Computed values

Formula; Case; Theory; Remark; C 1s core-level shift vs. C bonded to 2 H, C and Ga in gas-phase GaEt3 [eV]; Initial-state C 1s CLS relative to C bonded to 2 H, C and Ga in gas-phase TEGa [eV]; Final-state (screening) part of the C 1s shift (relative to C bonded to 2 H, C and Ga in gaseous GaEt3) [eV]
hydroxylated monoclinic HfO2 (-111) facet with 2.3 terminal OH and 2.3 μ-OH groups per nm²; "C atom (in C2H6GaO; bonded to 2 H, C and Ga) of the adsorbed product of the step O-GaEt2* + H2O → O-GaEt(OH)* + C2H6 (earlier: GaEt3 binds at O-H and loses Et as C2H6), coverage 0.76 per nm²"; r²SCAN ΔSCF on r²SCAN+rVV10 geometries; "not checked against measurements; the product may have lower forms"; 0.12; 0.92; -0.80